Simulation summary

We ran r2SCAN+rVV10 on Mo(CO)6 adsorption on Si0.5Ge0.5(100), each dimer OH-terminated at Si and H-terminated at Ge, in an alternating (zigzag) arrangement along the row (molecular adsorbate, areal density 0.82 nm⁻²) (remark: one random arrangement of the alloy) and found that its adsorbate charge state from Bader charge analysis (net charge, electron gain negative) is -0.05 e and its E_vac(after adsorption) − E_vac(before adsorption) is 0.07 eV.

When argon trapped by the titanium vacancy in NTi2 (#136) is calculated with RPBE on rescaled r2SCAN geometries (remark: not checked against measurements), the log10 of the vacancy concentration per host atom required to trap 50% of the Ar at 100 °C is -48.9, the log10 of the vacancy concentration per host atom required to trap 50% of the Ar at 400 °C is -27.2 and the log10 of the vacancy concentration per host atom required to trap 50% of the Ar at 800 °C is -17.2.

When Si-for-S substitution in a freestanding 1T-phase PtS2 monolayer is calculated with HSE06 hybrid DFT (remark: the same atoms are lower as another defect; a hybrid suits the metal reservoir poorly; not checked against measurements), the formation energy when neutral (from diamond-structure Si and α-S) is 1.39 eV.

When an Al atom (bonded to 3 Cl, and to F of the surface) of intact adsorbed AlCl3 on β-Si3N4(0001):F,NH (6.0 and 6.0 nm⁻²) (surface concentration Γ = 0.67 nm⁻²) is calculated with PBEsol ΔSCF on r2SCAN+rVV10 geometries (remark: not checked against measurements), the aluminum 2p3/2 core-electron binding energy shift (ΔCEBE) from Al bonded to 3 Cl in gaseous AlCl3 is -1.70 eV.